DFT results

Hf0.5Zr0.5O2 on Si(001) with an interfacial SiO2 layer, Si atom (bonded to 3 O at 1.62 to 1.66 Å and 1 Si at 2.49 Å; 1.5 Å from the defect's centre; 0.5 Å into the amorphous SiO2 from the SiO2/Hf0.5Zr0.5O2 interface nearest the channel's lower face) at an O vacancy (charge 0; 1.7 Å into the amorphous SiO2 from the SiO2/Hf0.5Zr0.5O2 interface nearest the channel's lower face) in a stack
functional: HSE06
remark: one small model of the interface
intrinsic-atomic-orbital (IAO) charge of Si (ground state): 1.31 e